Crystal & Space group & Case & Theory & Film refractive index at 193 nm & Extinction coefficient k of the film at 193 nm \\
\hline
La₃ZrO & Pm-3m, No. 221 & gap: HSE06, wavelength: 193, period: 100, width: 30, height: 150 & PBEsol, with independent particles & 0.99 & 1.29 \\
MgPd₇Au₄ & P-1, No. 2 & gap: HSE06, wavelength: 193, period: 100, width: 30, height: 150 & PBEsol, with independent particles & 1.40 & 1.37 \\
rhombohedral aluminum carbide & - & gap: HSE06, wavelength: 193, period: 80, width: 30, height: 150 & r2SCAN with the gap of HSE06, with independent particles & 2.94 & 2.26 \\
boron antimonide & F-43m, No. 216 & gap: HSE06, wavelength: 193, period: 100, width: 30, height: 150 & r2SCAN with the gap of HSE06, with independent particles & 2.26 & 3.21 \\
BaMnTeO₆ & P312, No. 149 & gap: own, wavelength: 193, period: 100, width: 30, height: 150 & r2SCAN+U, with independent particles & 1.50 & 0.68 \\
La₇Sn₃N₂ & Cmmm, No. 65 & gap: HSE06, wavelength: 193, period: 100, width: 30, height: 150 & r2SCAN, with independent particles & 1.02 & 1.90 \\
V₄AlGeC₂ & P-6m2, No. 187 & gap: HSE06, wavelength: 193, period: 100, width: 30, height: 150 & r2SCAN, with independent particles & 2.00 & 3.04 \\
SmIrSb & Pnma, No. 62 & gap: HSE06, wavelength: 193, period: 100, width: 30, height: 150 & r2SCAN+rVV10, with independent particles & 2.14 & 2.04 \\
magnesium orthovanadate & Cmce, No. 64 & gap: G0W0, wavelength: 193, period: 100, width: 30, height: 150 & r2SCAN with the gap of G0W0 from r2SCAN, with independent particles & 2.77 & 0.79 \\
Pd6S & P21/c & gap: HSE06, wavelength: 193, period: 100, width: 30, height: 150 & r2SCAN, with independent particles & 1.28 & 1.25 \\
Ba₃CaSi₈ & R32, No. 155 & gap: own, wavelength: 193, period: 100, width: 30, height: 150 & r2SCAN, with independent particles & 0.94 & 2.14 \\
B2 RhGa & - & gap: HSE06, wavelength: 193, period: 100, width: 30, height: 150 & r2SCAN, with independent particles & 2.65 & 2.00 \\
Ca₃Ti₂O₇ & Cmcm, No. 63 & gap: G0W0, wavelength: 193, period: 100, width: 30, height: 150 & r2SCAN with the gap of G0W0 from r2SCAN, with independent particles & 2.48 & 1.29 \\
ZrCo₃Si₂ & C2/m, No. 12 & gap: HSE06, wavelength: 193, period: 100, width: 30, height: 150 & r2SCAN, with independent particles & 1.88 & 1.96 \\
K₄Hf₅O₁₂ & P-3m1, No. 164 & gap: G0W0, wavelength: 193, period: 100, width: 30, height: 150 & r2SCAN with the gap of G0W0 from r2SCAN, with independent particles & 2.33 & 0.05 \\
BiPd₂O₄ & P-1, No. 2 & gap: HSE06, wavelength: 193, period: 100, width: 30, height: 150 & r2SCAN, with independent particles & 1.71 & 1.88 \\